[r2SCAN+rVV10] TiAs in P63/mmc, (10-10) surface: surface energy γ = 1.40 J m⁻²
[r²SCAN] Ga₄TiO₈ in C2/m: Wulff shape elongation = 1.04, Wulff shape flatness = 1.4, area fraction of the dominant facet family in the Wulff shape = 35 %, area-weighted mean surface energy from the Wulff construction = 1.17 J m⁻², formation energy ΔE_f for a 5 nm crystallite = -2.257 eV per atom, degree of sphericity of the equilibrium crystal habit = 0.89
[r²SCAN] AgCuHgSiS₄ in I-4: average volume per atom = 20.7 Å3/atom
[r²SCAN] Li₂PtIn in F-43m, (111) slab: surface energy γ = 0.80 J m⁻²
[r2SCAN+rVV10] AgIn₂AsSe₂ in I-4m2: average volume per atom = 27.8 Å3/atom
[r²SCAN] alpha-GdB₃O₆: mass density = 4.84 g/cc, energy relative to competing phases = 2 meV/atom, cohesive energy E_c = 6.91 eV per atom
[r²SCAN] Ba₂Hf₃O₈ in C2/m, F interstitial defect (Fᵢ): volume change on inserting one F atom = 7.2 Å3, change in total magnetic moment of the cell on adding one F atom = 1 μB
[r²SCAN] RbErS₂ in R-3m: optical dielectric constant calculated with r2SCAN = 4.49